DFT-PBEsol gives MgAg5 (Amm2) a DOS within ~0.4 eV of EF of 0.272 states/eV per atom.
TPSS gives ordered TiRhAs0.75P0.25 (P-43m) a formation energy from the elements of -0.84 eV/atom.
DFT-PBEsol predicts that Sr2Bi2O2S3 (C2/m) has an incompressibility of 50 GPa.
TM gives PbSnSTe(110) surface (P2_1/m) (11.0 Å film) a computed bandgap of 0.98 eV.
DFT-r2SCAN predicts that lead incorporated on the indium sublattice (site 1 of 2) in YScInN3 (C2) (1 in 6) has a unit cell dimension a of 5.768 Å, a lattice constant b of 10.03 Å, a lattice parameter c of 5.756 Å, an average of the 6 shortest interatomic distances from the doping site of 2.482 Å and a ΔV/V (per-atom volumes) of 1.504 %.
DFT-HSE06 predicts that the (100) surface of BaIrNiAs2 (I-4m2) (8.0 Å film) (remark: doubtful) has a work function of 3.36 eV.
optB88-vdW gives Hg substituting for Ag in CaAg2S2 (P-3m1) (1 in 18) (remark: doubtful: it includes the strain energy of another functional's geometry) a substitution energy of 0.43 eV.
DFT-PBEsol gives ordered Mg0.2Zn0.8Pt(101) surface (P4/mmm) (8.5 Å film) a surface energy σ of 1.95 J/m2.
DFT-r2SCAN gives Zr substituting for Sc in Sc4Ru3In (P4/mmm) (1 in 16) a DOS within ~0.4 eV of EF of 0.493 states/eV per atom.
vdW-DF predicts that zirconium incorporated on the lutetium sublattice in LuPtAl (Pnma) (1 in 8) has a DOS within ~0.4 eV of EF of 0.512 states/eV per atom.
SOGGA gives a (11-20) film of La2SbSe (about 9 Å thick ({110} on the underlying cubic axes)) a computed bandgap of 0.00 eV.
PBEsol+DMFT gives P substituting for S in Ag3VSSe3 (R3m) (1 in 4) a largest long-lived d-shell local moment in the paramagnetic state of 0.037 μB and a largest equal-time local magnetic moment of any d shell of 1.748 μB.